Crystal & Case & Theory & Remark & Elastic stiffness constant C$_{11}$ [GPa] & Elastic stiffness constant C$_{12}$ [GPa] & Elastic stiffness constant C$_{13}$ [GPa] & Elastic stiffness constant C$_{33}$ [GPa] & Elastic stiffness constant C$_{44}$ [GPa] \\
\hline
Y-substituted wurtzite GaN (33.3% cation-site substitution) & (0001) thin film under -3% biaxial strain, one quasirandom Ga$_{32}$Y$_{16}$N$_{48}$ supercell, monodomain state & DFT (PBEsol) & not checked against measurements & 226 & 125 & 121 & 252 & 39 \\